Computed values

## NaLiMgCl₄ (space group P2/m, No. 10)
B3LYP results
remark: doubtful: it includes the strain energy of another functional's geometry
E_mix (ref. Li₂MgCl₄ and Na₂MgCl₄, both Cmmm): -1.051 meV per atom